First-principles data

When tetragonal AgGaS₂ (ε_biax = -1% in the (001) plane) is calculated with PET-OMAD-S (machine-learned potential), the energy relative to the unstrained cell is 0.854 meV/atom and the mean in-plane stress, positive in tension is -0.677 GPa. We ran SevenNet-l3i5 (machine-learned potential) on TaVTe₈ (No. 89) ((110)-plane biaxial strain: +3.6%, cell clamped out of plane) and found that its energy relative to the unstrained cell is 8.722 meV/atom and its mean in-plane stress, positive in tension is 1.041 GPa. When TiSnPt2S8 (C2/m) (+1.2% biaxial strain in the (001) plane) is calculated with MACE-MPA-0 (machine-learned potential), the energy relative to the unstrained cell is 1.494 meV/atom and the mean in-plane stress, positive in tension is 0.909 GPa. When BaS (P63/mmc) (+1.6% uniaxial strain along [1-100]) is calculated with DFT (PBEsol), the energy relative to the unstrained cell is 1.282 meV/atom and the uniaxial stress, positive in tension is 0.861 GPa. We ran PET-OMAD-S+D3(BJ) (machine-learned potential) on Cd₂AsI (No. 156) (+1.5% [0001]/[11̄00] shear strain) and found that its energy relative to the unstrained cell is 0.013 meV/atom and its shear stress is 0.007 GPa. We ran DFT (PBEsol) on SiGe (No. 8) ((010)-plane biaxial strain: -3%, cell clamped out of plane) (remark: doubtful) and found that its energy relative to the unstrained cell is 26.34 meV/atom. We ran DFT (PBE) on α-LiAlO₂ (No. 166) (ε_biax = -1% in the (0001) plane) and found that its energy relative to the unstrained cell is 2.751 meV/atom and its mean in-plane stress, positive in tension is -4.966 GPa. When KBiHf2O6 (Pmm2) (+3% uniaxial strain along [100], other dimensions held) is calculated with PET-OMat-S (machine-learned potential), the energy relative to the unstrained cell is 9.181 meV/atom and the uniaxial stress, positive in tension is 6.510 GPa.